First-principles data

| formula | space group | case | method | result |
|---|---|---|---|---|
| monoclinic Ti<sub>3</sub>Zr<sub>4</sub>HfSi<sub>8</sub> | Pm | -0.75% equibiaxial strain in (001) | GGA-PBE | DOS near E<sub>F</sub> (about ±0.4 eV) 0.357 states/eV per atom; strain-induced change in total energy 1.874 meV/atom; mean biaxial stress (tension positive) -2.384 GPa |
| Mo2SSe2Te | P3m1 | +1.5% biaxial strain in the (0001) plane | PBE0@PBE | calculated bandgap 1.48 eV |